First-principles data

initially clean amorphous HfO2 in which O is replaced by 2 Cl, 2.5 per square nanometre, recoil ejection of HfCl from the surface, Hf at z_top − 3.63 Å (z_top = highest atom), HfCl kicked as one unit along the outward normal with its shared ligands, bonded to the surface via 3 Hf-O, 3 Hf-Cl and 1 Cl-Hf, A = 1.19 nm², T = 0 K; HSE06 on r²SCAN geometries (remark: not checked against measurements; a learned potential made the glass); E_removal (neutral HfCl to infinite separation, unrelaxed) 19.36 eV
NiSi (Pnma, #62), Sb incorporated on the Si sublattice (SbSi), Δμi ≤ 0 and vacancy E_f ≥ 0 as the only bounds on the rich limits, no limits from other compounds; PBEsol on r²SCAN geometries (remark: not checked against measurements); solution energy of Sb under Ni-rich conditions, relative to bulk Sb 0.52 eV; solution energy of Sb under Si-rich conditions, relative to bulk Sb 1.70 eV
homogeneous gas reaction in which Ir(CH2CHCH2)(CO)3 oxidatively adds NH3 to afford IrH(CH2CHCH2)(NH2)(CO)3; ωB97M-V//ωB97X-D3(BJ) (remark: this method missed its lab check on transition metals' reaction enthalpies); H(products) − H(reactants) at 298 K 78.9 kJ mol⁻¹; ΔG_rxn (100 °C, 1 bar) 128.6 kJ mol⁻¹; ΔG_rxn (200 °C, 1 bar) 142.1 kJ mol⁻¹; ΔG_rxn (300 °C, 1 bar) 155.5 kJ mol⁻¹; ΔG_rxn (400 °C, 1 bar) 168.8 kJ mol⁻¹
short-circuited TaN(111)/Hf0.5Zr0.5O2(001)/TaN(111) capacitor with a polar Pca2_1 film and Ta-terminated electrodes, 8 cation planes thick, ordered alloy, rock-salt TaN strained to fit the film, abrupt single-domain model, polarization counted from cubic fluorite, with 1/2 O removed and 1/2 N added for each outermost cation at its top interface, polarized away from the top interface; LDA on r²SCAN+rVV10 geometries (remark: not checked against measurements; an electrode reconstructed; an electrode reconstructed in the reference capacitor; includes any change in the interface's reconstruction); energy change from the stoichiometric interface (relative to O2 and N2 at 0 K, uncorrected) 0.81 eV per O replaced
BaO3Zr (Pm-3m, #221), cubic perovskite, [111] uniaxial-stress tensile loading, transverse and shear stresses relaxed; r2SCAN meta-GGA (remark: past the first instability in r2SCAN); relative change in volume ΔV/V0 under 22.5% tensile strain 11.2 %; relative change in volume ΔV/V0 under 25% tensile strain 12.7 %; relative change in volume ΔV/V0 under 27.5% tensile strain 14.1 %; relative change in volume ΔV/V0 under 30% tensile strain 15.7 %; relative change in volume ΔV/V0 under 32.5% tensile strain 17.2 %; relative change in volume ΔV/V0 under 35% tensile strain 18.9 %
zircon (O4SiZr), interstitial F (F_i); HSE06 hybrid DFT (remark: this charge state isn't settled); r_min(F–Si), charge state q = +2 1.62 angstrom
zirconium adatom on molybdenum (100); RPBE (remark: the same calculation in r2SCAN+rVV10 missed its lab check on metal adatoms); energy change on adsorbing an isolated atom on the surface (negative if bound) -6.240 eV
amorphous SiO2 with 2.1 OSiMe3 and 2.1 OH per nm², surface O atom (bonded to H and Si, and to Hf of the adsorbate; donating an H bond to O; 3.8 Å below the adsorbate-free surface's top heavy atom) beside reacted Hf(OMe)4 (turned into C4H13HfO4 (with H from the slab, on O)), coverage 0.69 per nm²; r²SCAN ΔSCF on r²SCAN+rVV10 geometries (remark: its lab check passed, but had no case like this; one small patch, and a learned potential made the glass; the surface is metastable, as it has a lower form; other products may be lower); O 1s BE (vs. E_vac of the adsorbate-free surface, one-point calibration to experiment) 538.42 eV; oxygen 1s core-electron binding energy shift (ΔCEBE) from the same level in the substrate 0.84 eV; initial-state term of ΔEB(O 1s) relative to the substrate line 0.69 eV; final-state contribution to the O 1s core-level shift relative to the substrate peak 0.15 eV
(Zn, Ge) co-doped layered hexagonal GaN with 4.17% Zn and 4.17% Ge on the cation sites, layers held flat, fully relaxed, single Ga44Zn2Ge2N48 SQS; HSE06 on r²SCAN+rVV10 geometries (remark: not checked against measurements); relative energy (wurtzite phase = 0) 481.0 meV per formula unit
oxygen vacancy in amorphous In–Zn–O (In:Zn = 1:1), independent structural model 3 with 162 atoms; HISS + transition-state theory with r²SCAN prefactors (remark: a learned potential made the glass; not checked against measurements; corrected for the glass's own relaxation); log10 of the diffusion prefactor in cm²/s (charge +2, 100 to 400 °C) -2.4
(Ba, Ta):Hf0.5Zr0.5O2, antipolar orthorhombic Pbca, Ba/(all cations) = 3.12%, Ta/(all cations) = 6.25%, fully relaxed, single Zr15Hf14Ta2BaO64 SQS; HSE06 on r²SCAN+rVV10 geometries (remark: not checked against measurements); highest occupied level relative to that of the polar Pca2_1 phase, aligned at the anions 0.09 eV; ΔE_CBM vs polar Pca21 phase (anion alignment) -0.02 eV
tetragonal GeO2, Ga incorporated on the Ge sublattice adjacent to Al incorporated on the Ge sublattice (GaGe–AlGe), charge 0, spin 1, about Cs symmetry, nucleus: O with 3 Ge at 1.89 to 1.90 Å, 4.91 Å from the atom with the most spin, mean of 2 alike; r²SCAN on HSE06 geometries; nuclear quadrupole coupling constant of ¹⁷O 7.12 MHz; Voronoi atomic spin population ρ 0.041 electrons
host oxygen atom close to the GeO2/Ge(001) interface, 0.6 Å into the amorphous GeO2 from interface 1, total charge +1, reaction: H in a bond of the channel → H on the interface's O; HISS + transition-state theory with a kT/h prefactor (remark: one path at one site in one model; an end point may not be fully relaxed; more than one step, with one saddle converged; the path dips below its start; the reactants have a lower arrangement; not checked against measurements); log10(kf/s⁻¹) with zero-point energy correction at 125 °C 2.2; log10(kf/s⁻¹) with zero-point energy correction at 400 °C 6.8
ZrO2(-111) (monoclinic, hydroxylated, bridging OH at 4.5 nm⁻²), S atom (bonded to H and C, and to Zr of the surface; donating an H bond to O) of intact adsorbed HexSH, adsorption density 0.75 nm⁻²; PBEsol ΔSCF on r²SCAN+rVV10 geometries (remark: its lab check passed, but had no case like this; at best metastable, as a reacted form is lower); S 2p3/2 BE (vs. E_vac of the adsorbate-free surface, one-point calibration to experiment) 168.25 eV
HCOOH* → HCO* + OH* on the Ir(111) surface with 1.9 (Cp) nm⁻² preadsorbed, surface cell area 1.61 nm²; harmonic transition-state theory on optB88-vdW//rev-vdW-DF2 (remark: the same calculation in rev-vdW-DF2 missed its lab check on clean surfaces' barriers; the layer has a lower arrangement that the search missed); base-10 logarithm of the forward reaction rate constant in s⁻¹ at 200 °C 8.8; base-10 logarithm of the forward reaction rate constant in s⁻¹ at 300 °C 9.3; base-10 logarithm of the forward reaction rate constant in s⁻¹ at 400 °C 9.7; lg(k_rev/s⁻¹) at 300 °C, site-normalised, unit coverages 9.1
Sr4Ti3O10 in the Ruddlesden-Popper structure with 1 substitutional Pb on the Sr sublattice per 2-formula-unit cell, stress-relaxed, space-group P1, aristotype Ruddlesden-Popper axes labelled so that a ≤ b; GGA-PBEsol (remark: not checked against measurements); unit-cell edge length a 3.885 angstrom; lattice parameter b 3.897 angstrom; unit cell parameter c 28.101 angstrom; Vf.u. 212.73 Å^3; average cation–anion–cation bond angle between linked octahedra 174.2 deg; maximum lattice angle deviation from 90° 0.5 deg
bare GaAs(110), reaction MeOH → OMe* + H* (dissociative adsorption), 1.35 nm² cell; rev-vdW-DF2//r²SCAN+rVV10 (remark: r2SCAN+rVV10 missed its lab check on barriers); activation barrier relative to the adsorbed state 1.39 eV; transition state energy with respect to the isolated reactants 0.56 eV; reverse barrier 0.52 eV
amorphous 1:1:2 indium-gallium-zinc oxide, O atom (bonded to 2 In and 1 Ga; 2.57 Å from the defect) at an O vacancy holding one H (charge -1; as H on metal; the missing O was bonded to 1 In, 1 Ga and 2 Zn; nearest metals In at 1.7 Å, Zn at 2.1 Å, Zn at 2.2 Å, Ga at 2.6 Å and Ga at 3.5 Å); LAK on r²SCAN geometries (remark: such values missed their lab check; a learned potential made the glass; metals trap two of the electrons, and in HSE06 such forms are almost never as stable as charge +1); NQCC C_Q for ¹⁷O -4.86 MHz
o-HfO2 (Pca2_1) anion-doped with Se on 6.25% of the anion sublattice, at zero stress, Hf32O60Se4 supercell without domain walls, tensor axes: 1 long axis, 3 along P (P = 0 in fluorite); r2SCAN meta-GGA (remark: not checked against measurements); piezoelectric constant e33 -1.42 C m⁻²; piezoelectric constant e31 -1.24 C m⁻²; piezoelectric constant e32 -0.74 C m⁻²; piezoelectric constant e15 -0.13 C m⁻²; piezoelectric constant e24 0.45 C m⁻²
N diffusion along the Σ3 (112)[1-10] symmetric tilt grain boundary in fcc Rh; r2SCAN meta-GGA (remark: this method missed its lab check); energy of substitutional N relative to the lowest-energy N configuration there 1.10 eV; relative stability of the N interstitial (energy above the lowest-energy N state there) 0.00 eV
Ru(C2H5)Cp(CO)2* → Ru(CH3CH)Cp(CO)2* + H* on Ru(0001) precovered with 5.0 C2H5 per nm², surface cell area 1.59 nm²; harmonic transition-state theory on r²SCAN+rVV10//rev-vdW-DF2 (remark: the same calculation in rev-vdW-DF2 missed its lab check on clean surfaces' barriers; the layer rearranges into a higher form than its reference, and a lower one may exist; the search may have missed a lower arrangement of the layer; any barrier to entering the layer is left out; may be too fast, as any rise to the separated fragments isn't counted); log10 of the unblocked reaction probability per gas-surface encounter at 300 °C (no blocking by the layer) 0.0
SiH3SiHSiH3 adsorbed on Si-terminated RhSi(011) (MnP type, axes b < a < c) carrying 8.8 preadsorbed Cl per nm², surface cell area 1.58 nm²; RPBE//rev-vdW-DF2 (remark: the same calculation in rev-vdW-DF2 missed its lab check on clean surfaces; an adsorbed state may be short-lived; an adsorbate has partly split); E_ads − E_ads(clean surface), positive if weaker 1.10 eV
C (Fd-3m, #227), Co substitutional (CoC), spin magnetic moments of 2 and 3 μB in charge states -1 and -2, respectively; HISS (remark: such barriers missed their lab check, and real ones can be far lower); classical electron capture barrier at charge -1 from the configuration coordinate diagram 0.96 eV; Eb (Marcus), electron capture, q = -1 0.94 eV
amorphous indium zinc oxide with an atomic In:Zn ratio of 1:5, O atom (bonded to 1 In and 3 Zn at 1.99 to 2.15 Å), defect-free, melt-quenched sample 4; r2SCAN meta-GGA (remark: such values missed their lab check; a learned potential made the glass); NQCC C_Q for ¹⁷O -1.82 MHz; η (EFG) 0.10
attack of HF and H3O⁺ on the Si-O bond of the phosphosilicate-glass model cluster SiF3-OPO(OH)2 in water, cleaving that bond, 3 extra explicit H2O, [preassociated etchant] = 1 M, associative mechanism; ωB97M-V/C-PCM//B3LYP-D4 (remark: this method missed its lab check); Gibbs free energy of the first intermediate (adduct) relative to the separated reactants at 25 °C -17.2 kJ mol⁻¹
the reaction SiH2I2* → SiH2I* + I* on Si-terminated tetragonal WSi2(112) precovered with 4.8 CH3 per nm², 1.24 nm² cell; harmonic transition-state theory on rev-vdW-DF2 (remark: this method missed its lab check on clean surfaces' barriers; the surface itself rearranges; the barrier may be too high, as the path starts above the reactants' lowest state; the layer rearranges into a higher form than its reference, and a lower one may exist); lg(k_rev/s⁻¹) at 300 °C, site-normalised, unit coverages 1.1
Ta2O5 (amorphous), reaction Ta-O + H2S → Ta-SH + H-O of one molecule with one Ta-O bond, 3 typical bonds, averaged; r²SCAN on r²SCAN+rVV10 geometries (remark: the same calculation in r2SCAN+rVV10 missed its lab check on reaction energies; a learned potential made the glass; the search is unsure in glasses with a metal; many such bonds gave no path; at some sites the attacked bond doesn't fully break); reaction energy ΔE referenced to the isolated molecule and the bare glass, negative if favorable 1.73 eV
Ga at the As site near the cation-terminated In0.5Ga0.5As(001) interface with Al2O3 on top, at 8.0 Å into In0.5Ga0.5As off interface 1, the cation-terminated In0.5Ga0.5As (001) upper face bordering Al2O3, with bonds to 2 Ga and 2 In; HSE06 hybrid DFT (remark: one site in one model); M_tot (spin) for charge state 0 0.00 μ_B; Ga–Ga bond length, the shortest bond of the Ga atom, in charge state 0 2.406 angstrom; IAO charge on the gallium atom (q = 0) -0.17 e
the reaction CH3O* → CH3* + O* on Al/Ru-terminated RuAl(110); RPBE//rev-vdW-DF2 (remark: not checked against measurements); energy change of the surface reaction, each species adsorbed on its own -0.47 eV
amorphous gallium zinc oxide with an atomic Ga:Zn ratio of 1:1, H atom (neighbours Ga at 1.66 Å (which has 3 O), Zn at 1.73 Å (3 O); nearest O at 2.83 and 2.86 Å) at an O vacancy holding two H (charge +2; as one H on metal and a hydroxyl; the missing O was bonded to 2 Ga and 1 Zn; nearest metals Zn at 1.7 Å, Ga at 1.8 Å, Ga at 3.0 Å, Ga at 3.1 Å and Ga at 3.6 Å); HSE06 on r²SCAN geometries (remark: such values missed their lab check, which had only other elements; a learned potential made the glass; includes a lasting rearrangement of the glass); C_Q(²H) 0.068 MHz; η (EFG) 0.43
α-Al2O3 (R-3c, #167), Zn incorporated on the Al sublattice adjacent to N incorporated on the O sublattice (ZnAl–NO), charge -1, spin 1/2, about C1 symmetry, nucleus: O with 3 Al at 1.82 to 1.92 Å and 1 Zn at 1.96 Å, 2.9 Å from the atom with the most spin; PBEsol on HSE06 geometries; a_iso(¹⁷O) -12.5 MHz; anisotropic ¹⁷O hyperfine coupling constant b (A∥ = a + 2b) -5.62 MHz; nuclear quadrupole coupling constant of ¹⁷O 2.31 MHz; Voronoi atomic spin population ρ 0.033 electrons
isolated slab of 3 cation layers cleaved from bulk rutile SnO2 (P42/mnm) along the (101) plane, bare surfaces; one-shot HSE06 on r²SCAN+rVV10 orbitals and geometries (remark: this method missed its lab check; the k-mesh can miss a band edge); average bulk-referenced IP of the two surfaces 8.79 eV